At the GGA-PBEsol level, Pt diffusion along the Σ5 (210)[001] symmetric tilt grain boundary in fcc Cu (remark: the same calculation in r2SCAN missed its lab check) shows a substitutional Pt energy relative to the most stable Pt site there of 0.00 eV, a relative stability of the Pt_Cu–V_Cu pair (energy above the most stable Pt state there) of 0.48 eV and an interstitial or interstitialcy Pt defect energy, with the most stable Pt state there as zero of 0.28 eV.